- triclinic K₃Na₃Ni₄O₈ (P1), temperature: 300: Boltzmann equation in the hybrid HSE06 (remark: without scattering by spins) average κL at 300 K (HSE06, BTE) 1.84 W/(m·K), phonon thermal conductivity κph in the direction where it is lowest, from the Boltzmann equation with HSE06 at 300 K 0.71 W/(m·K), ratio of κL along the most conductive direction to that along the least conductive at 300 K (Boltzmann transport, HSE06) 4.23
- PtTiO4 (I41md), temperature: 300: DFT-r2SCAN lattice thermal conductivity along [001] at 300 K obtained by solving the BTE with r2SCAN force constants 16.50 W/(m·K)
- rhombohedral Li₃Y₁₃O₁₀N₆ (R-3m): r²SCAN, for the best-conducting or the mean polarisation Epl of the lowest plasmon mode (best-conducting or average polarization) 1.95 eV
- Mg3Cd5Sb8 (P1): r²SCAN+rVV10 net magnetic moment μ 0.0 μ_B/atom
- Ca2Mg2(CN2)N2 (P63/mmc): DFT-HSE06 (remark: without LO-TO splitting) highest Γ-point phonon frequency 2285 cm^-1
- rhombohedral HfTi₄Mo₃ (R-3m), (10-17) slab: DFT-r2SCAN work function 3.7 eV
- orthorhombic YCuO₃ (Cmme): r²SCAN+U formation enthalpy -2.2 eV per atom
- rhombohedral Sc₂GeTe (R-3m): DFT-r2SCAN transport spin polarisation Pt (negative for minority spin) 0.00 %, lowest plasma frequency ωp along any direction 2.07 eV, highest Drude plasma frequency along any direction 2.23 eV, resistivity–mean free path product 60.0 10⁻¹⁶ Ω m², minimum ρλ over the transport axes 57.7 10⁻¹⁶ Ω m², resistivity × electron MFP, worst axis 65.3 10⁻¹⁶ Ω m²